DFT results

Within r2SCAN, HfVO3 [R-3] is found to have a theoretical bandgap of 1.84 eV.

Ge3Sb2Se6 [C2/m] was studied in r2SCAN+D4, where its theoretical bandgap equals 0.66 eV.

Within r2SCANh, CaMg15Ge16AsN31 [P1, no. 1] is found to have a theoretical bandgap of 3.13 eV.

PbF3 [Pmn21, no. 31] was studied in HSE06+D3, where its theoretical bandgap equals 3.15 eV.

Ca2NiSi3 [Pmmn, no. 59] was studied in r2SCAN, where its theoretical bandgap equals 0.00 eV.

Within HSE06, In3SbS6 [P21/m] is found to have a theoretical bandgap of 2.28 eV.

Cu6GeSi2S9 [Cc, no. 9] was studied in HSE06, where its theoretical bandgap equals 1.74 eV.

Within HSE06, ZnHf3V8O24 [P-1, no. 2] is found to have a theoretical bandgap of 2.46 eV.

ZnGa2P2S [Pmn21, no. 31] was studied in HSE06, where its theoretical bandgap equals 2.61 eV.

Na2Ca6Mn8Si15H3O42(BO3) [P1, no. 1] was studied in r2SCAN+U, where its theoretical bandgap equals 3.15 eV.

NiSn2F6 [Pa-3, no. 205] was studied in r2SCAN+U, where its theoretical bandgap equals 4.18 eV.

In experiments on ZnO (phase not stated), the band gap is 3.4 eV (Zn-excess phosphor). ZnO [I-43d, no. 220] was studied in HSE06, where its theoretical bandgap equals 2.14 eV.

Experimentally, TiS2 (P-3m1) has a band gap of 0.2 eV (approximate, degenerate semiconductor). cubic TiS2 [Fd-3m, no. 227] was studied in r2SCAN+rVV10, where its theoretical bandgap equals 0.00 eV.

Within r2SCAN, Lu4Pd3 [I4/mmm, no. 139] is found to have a theoretical bandgap of 0.00 eV.

Ti5AlBi3 [P63/mcm, no. 193] was studied in r2SCAN, where its theoretical bandgap equals 0.00 eV.

Within HSE06, ScGa3O6 [R-3, no. 148] is found to have a theoretical bandgap of 5.20 eV.